| Compound | Symmetry | Case | Method | Remark | low-frequency dielectric constant |
|---|---|---|---|---|---|
| Ca3Al2Te6 | R3 | -2% biaxial strain in the (0001) plane | DFT-PBEsol | doubtful | 13.3 |
| BeCdO2 | Pmn21 | - | r2SCAN+D3(BJ) | - | 12.1 |